DFT results

r2SCAN+rVV10 gives C$_6$H$_5$FeO$_5$S [C2/c, no. 15] an energy above hull of 260 meV/atom, a cohesive energy of 5.01 eV/atom and a density of 1.92 g/cm³.
DFT-HSE06 gives FePbCl$_5$ [C2/c, no. 15] a calculated least direct gap of 1.96 eV and a calculated band gap with spin-orbit coupling of 1.89 eV.